MgCdZn4O6 [No. 8], -2.4% [010] uniaxial strain / PBE / CBM effective mass: 0.16 m0
LiFeS2O8 [No. 12], biaxial ε_∥ = -0.75%, (100) plane / PBEsol / first-shell S bond distance (max.): 1.507 Å / strain along the (100) plane normal: 0.256 %